According to HSE06, AlMnW (I4mm) has a density of states within about 0.2 eV of the Fermi level of 0.327 states/eV per atom, a mean Fermi velocity of 3.892 10⁵ m/s, a shear modulus (Hill average) of 127.5 GPa, a Young's modulus (Hill average) of 321.9 GPa, an elastic constant C11 of 411.6 GPa and an elastic constant C12 of 126.3 GPa.
According to HSE06, SiGe4C (P3m1) (under 3 GPa pressure) has a density of states within about 0.2 eV of the Fermi level of 0.055 states/eV per atom.
According to WC, TiNbC2 (Pmmn) (with the lattice vectors of ZrTiC2) has a density of states within about 0.2 eV of the Fermi level of 0.355 states/eV per atom.
At the PBEsol level, NiKF2Cl2 (P4/mmm) shows a density of states within about 0.2 eV of the Fermi level of 0.310 states/eV per atom, a shear modulus (Hill average) of 30.02 GPa, a Young's modulus (Hill average) of 76.12 GPa, an elastic constant C11 of 126.0 GPa, an elastic constant C12 of 28.52 GPa and an elastic constant C13 of 27.02 GPa.
According to HISS, ScY2MgN (P4/mmm) has a density of states within about 0.2 eV of the Fermi level of 0.368 states/eV per atom, a shear modulus (Hill average) of 62.55 GPa, a Young's modulus (Hill average) of 150.5 GPa, an elastic constant C11 of 148.8 GPa, an elastic constant C12 of 24.84 GPa and an elastic constant C13 of 66.03 GPa.
At the rev-vdW-DF2 level, Si2CGe (Pmn21) (uniaxial [010] strain of +1.2%) shows a density of states within about 0.2 eV of the Fermi level of 0.168 states/eV per atom.
According to HSE06, PdV2 (Fd-3m) has a density of states within about 0.2 eV of the Fermi level of 0.707 states/eV per atom.
According to LDA (VWN), CoIn2 (P4/mmm) has a density of states within about 0.2 eV of the Fermi level of 0.689 states/eV per atom and a mean Fermi velocity of 4.713 10⁵ m/s.
According to SCAN, InPdNi2 (P4/mmm) has a density of states within about 0.2 eV of the Fermi level of 0.644 states/eV per atom, a spin polarisation near the Fermi level of -63.85 % and a largest spin moment on one atom of 0.470 μB.
According to r2SCAN+SOC, GaAg (P-6m2) has a density of states within about 0.2 eV of the Fermi level of 0.257 states/eV per atom and a mean Fermi velocity of 11.47 10⁵ m/s.
According to mBEEF, AlNi4Ge3 (Im-3m) has a density of states within about 0.2 eV of the Fermi level of 0.369 states/eV per atom.
According to LDA+SOC, merenskyite (PdTe2) (uniaxial [11-20] strain of +1%) has a density of states within about 0.2 eV of the Fermi level of 0.515 states/eV per atom and a mean Fermi velocity of 5.828 10⁵ m/s.
According to MS-PBEl, FeB4 (Immm) has a density of states within about 0.2 eV of the Fermi level of 0.183 states/eV per atom.
According to r2SCAN+rVV10+SOC, TaF4 (I4/mmm) (-3% (001) biaxial strain) has a density of states within about 0.2 eV of the Fermi level of 0.453 states/eV per atom, an energy relative to the unstrained cell of 27.73 meV/atom and a mean in-plane stress, positive in tension of -12.74 GPa.
At the HSE06 level, Ti6BP2 (P-62m) shows a density of states within about 0.2 eV of the Fermi level of 0.251 states/eV per atom, a shear modulus (Hill average) of 127.9 GPa, a Young's modulus (Hill average) of 310.2 GPa, an elastic constant C11 of 364.7 GPa, an elastic constant C12 of 100.5 GPa and an elastic constant C13 of 105.0 GPa.
According to LAK, Hf3Zn2In (P4/mmm) has a density of states within about 0.2 eV of the Fermi level of 0.792 states/eV per atom.